Simulation summary

Compound; Symmetry; Case; Method; Remark; Harmonic average of the effective mass of holes over crystal directions [m_e]
SrPbTi₂O₆; #121; -; PBE; doubtful; 1.132
2H delafossite CuInO₂; -; +1% uniaxial strain along [0001]; PBEsol; doubtful: the gap is so narrow that the bands may be inverted; 2.708